DFT results

the vapor-phase exchange reaction [Ti(CH₃CH(CH₃)O)4] + Si₂H₆ → [TiH(CH₃CH(CH₃)O)3] + CH₃CH(CH₃)OSiH₂SiH₃ was studied in ωB97X-D3(BJ), where its Ti-H distance (new bond in the first product) equals 1.70 Å, its Ti-H Mayer bond order (new bond in the first product) equals 0.95, its Hirshfeld charge on the Ti in the first product equals 0.54 e, its Si-O distance (new bond in the second product) equals 1.65 Å, its Si-O Mayer bond order (new bond in the second product) equals 1.14 and its Hirshfeld charge on the Si at the reaction site in the second product equals 0.29 e.